First-principles data

Calculations on a Ga atom (bonded to 4 O; 3.69 Å from the defect) at an O vacancy (charge +2; the missing O was bonded to 3 Ga; nearest metals Ga at 2.3 Å, Ga at 2.3 Å, Ga at 2.6 Å, Ga at 2.8 Å and Ga at 3.5 Å) in amorphous Ga-Zn oxide (Ga:Zn = 5:1) with DFT (r2SCAN) (remark: such values missed their lab check; a learned potential made the glass) yield a quadrupole coupling C_Q of ⁷¹Ga of 7.7 MHz and a field-gradient asymmetry η of 0.70.
Calculations on a Ga atom (bonded to 4 O; 2.26 Å from the defect) at an O vacancy (charge +2; the missing O was bonded to 1 In, 1 Ga and 1 Zn; nearest metals Ga at 2.3 Å, Zn at 2.4 Å, In at 2.5 Å, Ga at 2.7 Å and Zn at 3.2 Å) in a-In–Ga–Zn–O with cation ratio In:Ga:Zn = 1:3:6 with LAK on r2SCAN geometries (remark: such values missed their lab check; a learned potential made the glass) yield a quadrupole coupling C_Q of ⁷¹Ga of 14.6 MHz.
With DFT (r2SCAN), we obtain for a Ga atom (bonded to 4 O; 2.25 Å from the defect) at an O vacancy holding two H (charge +2; as one H on metal and a hydroxyl; the missing O was bonded to 3 Ga; nearest metals Ga at 1.8 Å, Ga at 1.9 Å, Ga at 2.2 Å, Ga at 2.8 Å and Ga at 2.9 Å) in amorphous Ga2O3 (remark: such values missed their lab check; a learned potential made the glass) a quadrupole coupling C_Q of ⁷¹Ga of 13.8 MHz and a field-gradient asymmetry η of 0.78.
With HSE06 on r2SCAN geometries, we obtain for a Ga atom (bonded to 4 O at 1.81 to 1.92 Å) in amorphous Ga-Zn-O with Ga:Zn = 1:2 (defect-free, melt-quenched sample 2) (remark: such values missed their lab check; a learned potential made the glass) a quadrupole coupling C_Q of ⁷¹Ga of 22.5 MHz.
With HSE06 on r2SCAN geometries, we obtain for a Ga atom (bonded to 5 O; 3.52 Å from the defect) at interstitial H (charge +1; as a hydroxyl; nearest metals Ga at 2.4 Å, In at 2.4 Å, Zn at 2.5 Å, Ga at 2.6 Å and Ga at 2.9 Å) in a-In–Ga–Zn–O with cation ratio In:Ga:Zn = 2:3:1 (remark: such values missed their lab check; a learned potential made the glass; the sign means little, as η is near 1) a quadrupole coupling C_Q of ⁷¹Ga of -8.6 MHz.
With LAK on r2SCAN geometries, we obtain for a Ga atom (bonded to 4 O; 2.65 Å from the defect) at interstitial H (charge -1; as H on metal; nearest metals Ga at 1.7 Å, Zn at 1.9 Å, Ga at 2.4 Å, Ga at 2.6 Å and Ga at 3.2 Å) in amorphous InGaZnO₄ generated with a cooling rate of 3 K/ps (remark: such values missed their lab check; a learned potential made the glass; usually not the lowest form at this charge) a quadrupole coupling C_Q of ⁷¹Ga of 18.3 MHz.
Calculations on a Ga atom (neighbours O at 1.88, 1.91, 1.97 and 2.00 Å; H at 1.75 Å; nearest metal Zn at 2.71 Å; 1.75 Å from the defect) at interstitial H (charge -1; as H on metal; nearest metals Ga at 1.8 Å, Zn at 1.9 Å, In at 2.0 Å, Ga at 3.3 Å and Zn at 3.7 Å) in a-In–Ga–Zn–O with cation ratio In:Ga:Zn = 2:2:1 with LAK on r2SCAN geometries (remark: such values missed their lab check; a learned potential made the glass; usually not the lowest form at this charge) yield a quadrupole coupling C_Q of ⁷¹Ga of 15.8 MHz and a field-gradient asymmetry η of 0.63.
Calculations on a Ga atom (bonded to 6 O; 3.75 Å from the defect) at an O vacancy holding one H (charge +1; as H on metal; the missing O was bonded to 3 In and 1 Ga; nearest metals Ga at 1.8 Å, In at 2.3 Å, In at 2.4 Å, Ga at 3.2 Å and In at 3.3 Å) in amorphous In-Ga-O with In:Ga = 1:1 with HSE06 on r2SCAN geometries (remark: such values missed their lab check; a learned potential made the glass) yield a quadrupole coupling C_Q of ⁷¹Ga of -15.8 MHz.
With DFT (r2SCAN), we obtain for a Ga atom (bonded to 4 O; 2.92 Å from the defect) at interstitial H (charge +1; as a hydroxyl; nearest metals Zn at 2.5 Å, Zn at 2.6 Å, In at 2.7 Å, In at 2.8 Å and Ga at 2.9 Å) in a-In–Ga–Zn–O with cation ratio In:Ga:Zn = 1:1:2 (remark: such values missed their lab check; a learned potential made the glass; includes a lasting rearrangement of the glass) a quadrupole coupling C_Q of ⁷¹Ga of 18.8 MHz and a field-gradient asymmetry η of 0.46.
Calculations on a Ga atom (bonded to 5 O; 3.04 Å from the defect) at an O vacancy holding two H (charge 0; as two H on metals; the missing O was bonded to 1 In and 2 Ga; nearest metals Ga at 2.1 Å, Ga at 2.4 Å, In at 2.5 Å, Ga at 2.9 Å and Ga at 3.3 Å) in a-In–Ga–Zn–O with cation ratio In:Ga:Zn = 1:4:1 with DFT (r2SCAN) (remark: such values missed their lab check; a learned potential made the glass) yield a quadrupole coupling C_Q of ⁷¹Ga of -21.0 MHz and a field-gradient asymmetry η of 0.09.
Calculations on a Ga atom (bonded to 4 O; 3.38 Å from the defect) at interstitial H (charge -1; as H on metal; nearest metals In at 1.7 Å, In at 2.1 Å, In at 3.1 Å, Ga at 3.2 Å and Ga at 3.4 Å) in a-In–Ga–Zn–O with cation ratio In:Ga:Zn = 4:1:1 with HSE06 on r2SCAN geometries (remark: such values missed their lab check; a learned potential made the glass; usually not the lowest form at this charge) yield a quadrupole coupling C_Q of ⁷¹Ga of 15.6 MHz.
Calculations on a Ga atom (bonded to 5 O; to 4 O without the defect; 2.48 Å from the defect) at interstitial H (charge -1; as a hydroxyl; nearest metals Ga at 2.4 Å, Ga at 2.5 Å, Zn at 2.6 Å, Zn at 2.7 Å and In at 2.8 Å) in a-In–Ga–Zn–O with cation ratio In:Ga:Zn = 1:3:2 with DFT (r2SCAN) (remark: such values missed their lab check; a learned potential made the glass; metals trap two of the electrons, and in HSE06 such forms are almost never as stable as charge +1) yield a quadrupole coupling C_Q of ⁷¹Ga of 20.4 MHz and a field-gradient asymmetry η of 0.07.